tetragonal DyPtSi3 (space group I4mm)
functional: MACE-MPA-0 (machine-learned potential)
lowest optical phonon at the zone centre (negative if imaginary): 66.76 cm⁻¹

monoclinic HgPb2Cl4 (space group C2/m), in the unit cell of HgPb2Br4
functional: DFT-HSE06
computed smallest direct gap: 2.898 eV

HfZrNiS4 (space group Cm)
functional: PET-OMat-S+D3(BJ) (machine-learned potential)
remark: without LO-TO splitting
highest zone-center phonon: 394 cm⁻¹

hexagonal HfZr2 (space group P6/mmm), biaxially strained by -0.5% in the (0001) plane
functional: AM05
density of states within about 0.2 eV of the Fermi level: 0.754 states/eV per atom
mean Fermi velocity: 3.891 10⁵ m/s
energy relative to the unstrained cell: 0.926 meV/atom
mean in-plane stress, positive in tension: -1.240 GPa